First-principles data

With RPA+ on r²SCAN's orbitals, we obtain for copper hopping between interstitial positions in fluorite-type CaF2 (singly positive) (remark: this method missed its lab check) a migration energy barrier for 3D percolation of 1.56 eV.
Calculations on a small hole polaron in SnTe3O8 (Ia-3) with r2SCAN meta-GGA yield a polaron binding energy of 0.71 eV, an Et − Ev of 1.60 eV and a distortion energy E_dist of 0.89 eV.